Relaxed structures from a DFT study of one impact of a neutral 75 eV Ar atom on bare Ru(0001); incident along the normal, aimed at a point 0.1 Å from the middle of the widest gap between the top atoms, on a line that passes 1.46 Å from Ru at the top and 1.58 Å from Ru at the top

They can include metastable forms, forms that only their symmetry keeps from distorting, and reference structures, such as a clean host or a free molecule. Many lattices were held, and may come from another functional. Learned potentials proposed many of the starting structures, and made any amorphous part.

A slab after an impact (140 Ru atoms), relaxed in r2SCAN with the first 28 atoms held:
140
Lattice="9.3427 -10.788 0 14.014 2.697 0 0 0 22.4" pbc="T T F"
Ru 10.121 -9.439 2
Ru 14.793 -9.439 2
Ru 7.786 -8.091 2
Ru 12.457 -8.091 2
Ru 17.128 -8.091 2
Ru 21.8 -8.091 2
Ru 10.121 -6.742 2
Ru 14.793 -6.742 2
Ru 19.464 -6.742 2
Ru 7.786 -5.394 2
Ru 12.457 -5.394 2
Ru 17.128 -5.394 2
Ru 5.45 -4.045 2
Ru 10.121 -4.045 2
Ru 14.793 -4.045 2
Ru 19.464 -4.045 2
Ru 3.114 -2.697 2
Ru 7.786 -2.697 2
Ru 12.457 -2.697 2
Ru 17.128 -2.697 2
Ru 5.45 -1.348 2
Ru 10.121 -1.348 2
Ru 14.793 -1.348 2
Ru 3.114 0 2
Ru 7.786 0 2
Ru 12.457 0 2
Ru 10.121 1.349 2
Ru 14.793 1.349 2
Ru 13.233 -9.437 4.044
Ru 10.903 -8.089 4.043
Ru 15.57 -8.09 4.044
Ru 20.244 -8.094 4.041
Ru 8.562 -6.739 4.049
Ru 13.236 -6.748 4.046
Ru 17.904 -6.74 4.047
Ru 10.898 -5.394 4.043
Ru 15.577 -5.393 4.049
Ru 20.24 -5.391 4.043
Ru 13.234 -4.044 4.04
Ru 6.227 -2.702 4.045
Ru 10.902 -2.699 4.042
Ru 15.576 -2.696 4.044
Ru 8.563 -1.348 4.041
Ru 1.559 0 4.043
Ru 6.23 0 4.039
Ru 10.898 0 4.04
Ru 15.577 0.001 4.046
Ru 13.237 1.349 4.04
Ru 8.566 1.351 4.044
Ru 8.564 -9.442 4.057
Ru 6.227 -5.393 4.06
Ru 8.563 -4.051 4.054
Ru 3.896 -4.05 4.058
Ru 17.906 -4.042 4.06
Ru 3.891 -1.351 4.067
Ru 13.235 -1.351 4.06
Ru 10.133 -9.443 6.186
Ru 14.793 -9.435 6.187
Ru 7.793 -8.089 6.184
Ru 12.455 -8.09 6.204
Ru 17.126 -8.083 6.195
Ru 21.81 -8.101 6.183
Ru 10.119 -6.742 6.193
Ru 14.8 -6.739 6.196
Ru 19.462 -6.747 6.181
Ru 7.78 -5.393 6.219
Ru 12.45 -5.393 6.19
Ru 17.13 -5.391 6.215
Ru 14.79 -4.051 6.178
Ru 5.446 -4.047 6.217
Ru 10.118 -4.049 6.2
Ru 19.467 -4.042 6.215
Ru 3.117 -2.705 6.214
Ru 7.788 -2.698 6.187
Ru 12.449 -2.703 6.197
Ru 17.129 -2.695 6.223
Ru 5.447 -1.344 6.186
Ru 10.124 -1.348 6.182
Ru 14.798 -1.338 6.183
Ru 3.106 -0.005 6.193
Ru 7.787 0.003 6.191
Ru 12.453 0.008 6.185
Ru 10.122 1.345 6.193
Ru 14.797 1.347 6.201
Ru 8.577 -9.446 8.323
Ru 13.246 -9.429 8.35
Ru 20.236 -8.097 8.336
Ru 13.235 -6.73 8.344
Ru 20.263 -5.416 8.304
Ru 13.228 -4.051 8.335
Ru 6.237 -2.667 8.317
Ru 15.546 -2.712 8.316
Ru 8.57 -1.344 8.341
Ru 13.233 -1.339 8.327
Ru 1.533 -0.042 8.349
Ru 6.224 0.006 8.328
Ru 10.894 -0.001 8.347
Ru 13.281 1.342 8.342
Ru 8.557 1.354 8.342
Ru 10.908 -8.093 8.352
Ru 15.574 -8.086 8.356
Ru 8.556 -6.753 8.36
Ru 17.915 -6.742 8.361
Ru 6.213 -5.398 8.38
Ru 10.891 -5.394 8.358
Ru 15.57 -5.388 8.366
Ru 3.901 -4.067 8.392
Ru 8.564 -4.042 8.367
Ru 17.921 -4.039 8.372
Ru 10.895 -2.7 8.351
Ru 3.896 -1.345 8.35
Ru 15.547 0.036 8.358
Ru 10.16 -9.439 10.369
Ru 14.767 -9.425 10.391
Ru 7.796 -8.094 10.402
Ru 12.467 -8.072 10.395
Ru 17.144 -8.075 10.397
Ru 21.779 -8.111 10.354
Ru 10.115 -6.773 10.396
Ru 14.798 -6.761 10.403
Ru 19.497 -6.759 10.384
Ru 7.822 -5.414 10.417
Ru 12.423 -5.397 10.396
Ru 17.103 -5.418 10.414
Ru 10.13 -4.041 10.405
Ru 14.787 -4.023 10.388
Ru 3.118 -2.695 10.385
Ru 7.752 -2.683 10.393
Ru 12.455 -2.692 10.396
Ru 14.796 -1.386 10.362
Ru 5.46 -1.333 10.402
Ru 10.168 -1.325 10.388
Ru 3.107 0.036 10.365
Ru 7.787 -0.01 10.389
Ru 12.42 0.015 10.366
Ru 10.099 1.329 10.387
Ru 19.574 -4.212 10.501
Ru 5.508 -3.861 10.502
Ru 16.956 -2.683 10.494
Ru 18.693 -2.718 12.046
